Computed values

isolated neutral F–Hf atom pair, lowest-lying state found, classical elastic scattering, repulsive part of the interaction, vs. relative kinetic energy | scalar-relativistic r2SCAN (remark: not checked against measurements) | momentum-transfer cross section (at 100 eV) 2.89 Å² | momentum-transfer cross section (at 300 eV) 1.79 Å² | momentum-transfer cross section (at 1000 eV) 0.956 Å² | momentum-transfer cross section (at 3000 eV) 0.472 Å²
isolated neutral Li–Bi atom pair, lowest-lying state found, classical elastic scattering, repulsive part of the interaction, vs. relative kinetic energy | scalar-relativistic Hartree-Fock (remark: not checked against measurements) | momentum-transfer cross section (at 100 eV) 2.54 Å² | momentum-transfer cross section (at 300 eV) 1.35 Å² | momentum-transfer cross section (at 1000 eV) 0.586 Å² | momentum-transfer cross section (at 3000 eV) 0.245 Å²
an isolated pair of neutral Co and Bi atoms, lowest electronic state found, classical scattering by the repulsive part of the potential, by centre-of-mass energy | scalar-relativistic MP2 (remark: not checked against measurements; less sure, as one determinant describes the pair poorly; far from CCSD(T), as second order isn't enough) | momentum-transfer cross section (at 100 eV) 4.70 Å² | momentum-transfer cross section (at 300 eV) 3.05 Å²
an isolated pair of neutral Fe and Ru atoms, lowest electronic state found, classical scattering by the repulsive part of the potential, by centre-of-mass energy | scalar-relativistic PBE0 (remark: not checked against measurements) | momentum-transfer cross section (at 100 eV) 3.60 Å² | momentum-transfer cross section (at 300 eV) 2.35 Å² | momentum-transfer cross section (at 1000 eV) 1.36 Å² | momentum-transfer cross section (at 3000 eV) 0.729 Å²
isolated neutral O–Te atom pair, lowest-lying state found, classical elastic scattering, repulsive part of the interaction, vs. relative kinetic energy | scalar-relativistic r2SCAN (remark: not checked against measurements) | momentum-transfer cross section (at 100 eV) 3.15 Å² | momentum-transfer cross section (at 300 eV) 1.87 Å² | momentum-transfer cross section (at 1000 eV) 0.912 Å² | momentum-transfer cross section (at 3000 eV) 0.416 Å²
isolated neutral C–Te atom pair, lowest-lying state found, classical elastic scattering, repulsive part of the interaction, vs. relative kinetic energy | scalar-relativistic PBE0 (remark: not checked against measurements) | momentum-transfer cross section (at 100 eV) 2.98 Å² | momentum-transfer cross section (at 300 eV) 1.67 Å² | momentum-transfer cross section (at 1000 eV) 0.790 Å² | momentum-transfer cross section (at 3000 eV) 0.340 Å²
isolated neutral As–Te atom pair, lowest-lying state found, classical elastic scattering, repulsive part of the interaction, vs. relative kinetic energy | scalar-relativistic r2SCAN (remark: not checked against measurements) | momentum-transfer cross section (at 100 eV) 4.88 Å² | momentum-transfer cross section (at 300 eV) 3.07 Å² | momentum-transfer cross section (at 1000 eV) 1.72 Å² | momentum-transfer cross section (at 3000 eV) 0.894 Å²
isolated neutral Si–Cs atom pair, lowest-lying state found, classical elastic scattering, repulsive part of the interaction, vs. relative kinetic energy | scalar-relativistic LDA (remark: not checked against measurements) | momentum-transfer cross section (at 100 eV) 4.64 Å² | momentum-transfer cross section (at 300 eV) 2.62 Å² | momentum-transfer cross section (at 1000 eV) 1.29 Å² | momentum-transfer cross section (at 3000 eV) 0.606 Å²